hafnium aluminum silicide Hf9AlSi4 (space group I4/mcm, tetragonal); r2SCAN meta-GGA; net magnetic moment: 0.00 μB per atom
(NO2)IrF6 (space group Cmmm, orthorhombic); HSE06 hybrid DFT; calculated least direct gap: 2.08 eV
orthorhombic La2TiO5; HSE06 hybrid DFT; calculated band gap: 5.12 eV
Pt-Al compound Pt2Al3 (space group P-3m1, trigonal), (0001) facet; r2SCAN meta-GGA; work function: 4.30 eV
YHfN2 (space group R-3m), (10-14) surface; r2SCAN meta-GGA; adsorption energy of whole NH3 in r2SCAN: -0.78 eV
BOI (space group Pnma, orthorhombic); rev-vdW-DF2; density: 3.65 g/cm³; energy above competing phases: 73 meV/atom
UCo2B2 (space group I4/mmm), (103) surface, no spin; DFT (PBEsol); work function: 3.63 eV
zinc molybdenum oxide ZnMoO4 (space group P2/c, monoclinic), (010) facet, slab: large; the study of adsorption in HSE06+D4 (starting from r2SCAN+rVV10's structures); adsorption energy of CO by HSE06+D4: -0.35 eV
rhombohedral AlF3; r2SCAN meta-GGA; density: 3.25 g/cm³; energy above competing phases: -3852 meV/atom; cohesive energy: 5.42 eV/atom [lab value: density = 3.1 g/cm³ (trigonal), cohesive energy = 5.35 eV per atom (heats of formation)]
Sr-Ru-In compound SrRuIn4 (space group Pmma, orthorhombic), (012) facet; r2SCAN meta-GGA; work function: 3.63 eV
tantalum rhenium silicide Ta48ReSi15 (space group P1, triclinic); r2SCAN meta-GGA; net magnetic moment: 0.00 μB per atom
M'-type GdTaO4; r2SCAN+rVV10; shear modulus: 77 GPa; Young's modulus: 199 GPa
manganese oxide Mn5O8 (space group R-3m, rhombohedral), (0001) facet; r2SCAN meta-GGA (remark: on (0001), O next to Mn, H to O); energy of H2O's fragments side by side in r2SCAN: 0.05 eV
Ga2TeSe (space group R3m, rhombohedral); r2SCAN meta-GGA; density: 5.01 g/cm³; energy above competing phases: 33 meV/atom; cohesive energy: 3.16 eV/atom
sodium indium oxide Na5InO4 (space group Pmmn, orthorhombic), (101) facet; r2SCAN meta-GGA; adsorption energy of whole H2 in r2SCAN: -0.19 eV
MgIr2PtGaGe (space group Pnma, orthorhombic), (001) facet; r2SCAN meta-GGA; work function: 4.45 eV
AgSb2Te3Cl (space group P21/m, monoclinic); r2SCAN+rVV10; density: 6.31 g/cm³; energy above competing phases: 27 meV/atom; cohesive energy: 2.79 eV/atom
ErBO3 (space group R-3c, rhombohedral); HSE06 hybrid DFT (remark: 4f levels left out); calculated band gap: 7.07 eV
Pr2Ge2O7 (space group Fd-3m); r2SCAN meta-GGA; formation energy: -2.65 eV per atom
ruthenium oxide RuO4 (space group C2/c, monoclinic); evGW0 from r2SCAN; least direct gap by evGW0: 5.36 eV
Pb8Fe2O11 (space group P4/nnc); r2SCAN meta-GGA; volume: 20.1 Å³ per atom
scandium gallium oxide ScGa3O6 (space group R3, rhombohedral); r2SCAN meta-GGA; shear modulus: 92 GPa; Young's modulus: 241 GPa
chalcopyrite AgGaSe2; r2SCAN meta-GGA; net magnetic moment: 0.00 μB per atom
MgAl4As4Te (space group Pca21); r2SCAN+rVV10; volume: 24.4 Å³ per atom